Calculated properties

Crystal & Symmetry & Case & Theory & Remark & Energy of formation [eV/atom] & lab value \\
\hline
fluorite CaF$_{2}$ & - & - & DFT (PBE) & - & -3.9 & formation enthalpy -1219.6 kJ/mol, or -4.2134 eV/atom (fluorite, 298.15 K) \\
TaVMoO$_{8}$ & No. 8 & - & r2SCAN meta-GGA & - & -2.5 & - \\
Na$_{3}$Bi$_{2}$PS$_{6}$ & No. 164 & - & MACE-MPA-0 (machine-learned potential) & - & -0.6 & - \\
Cd2SeSO8 & Amm2 & - & DFT (PBEsol) & - & -1.2 & - \\
Ta$_{3}$Mo$_{2}$CrN$_{6}$ & No. 12 & - & DFT (PBEsol) & doubtful: it includes the strain energy of another functional's geometry & -0.9 & - \\
CaCd$_{2}$S$_{3}$ & No. 65 & - & DFT (PBEsol) & - & -0.8 & - \\
Mg$_{2}$Cu$_{3}$Ag & No. 166 & - & DFT-LDA & - & -0.1 & - \\
Ti$_{3}$AlN$_{4}$ & No. 166 & - & rVV10 & doubtful: it includes the strain energy of another functional's geometry & -1.6 & - \\
Y$_{2}$Ga$_{3}$N$_{5}$ & No. 71 & - & DFT (PBE) & doubtful: it includes the strain energy of another functional's geometry & -0.6 & - \\
Fe$_{7}$Co$_{5}$Ni$_{2}$ & No. 10 & - & DFT (PBEsol) & - & 0.0 & - \\
HfMoCN & R3m & - & DFT (PBEsol) & - & -0.9 & - \\
Ba$_{2}$LaNi$_{3}$O$_{7}$ & No. 47 & - & optB88-vdW & doubtful: it includes the strain energy of another functional's geometry & -2.2 & - \\
Hf2SnSiO8 & Immm & - & DFT (PBE) & - & -2.7 & - \\
TlAlF4 & C2/c & - & DFT (PBEsol) & - & -3.0 & - \\
ZrSi$_{7}$C$_{4}$Ge$_{4}$ & No. 156 & - & rev-vdW-DF2 & - & 0.1 & - \\
SbVSe4 & P-6m2 & - & r2SCAN meta-GGA & doubtful: it includes the strain energy of another functional's geometry & -0.3 & - \\
WMo3S8 & Pmm2 & - & rev-vdW-DF2 & - & -1.0 & - \\
Bi$_{2}$Pb$_{2}$O$_{7}$ & No. 227 & - & DFT (PBE) & - & -1.0 & - \\
RhCo$_{2}$Ag & No. 156 & - & AM05 & - & 0.2 & - \\
MgGeSSe & No. 160 & - & PET-MAD-S 1.6 (machine-learned potential) & - & -0.8 & - \\
TaSiC2 & P3m1 & P3m1 order with 12% unlike pairs & PET-OMAD-S (machine-learned potential) & - & 0.0 & - \\
HfNbAlC & No. 156 & - & r2SCAN meta-GGA & - & -0.7 & - \\
PtNiAlAs & No. 31 & - & DFT (PBE) & - & -0.5 & - \\
WPt & P4/nmm & - & DFT (PBEsol) & doubtful: it includes the strain energy of another functional's geometry & -0.2 & - \\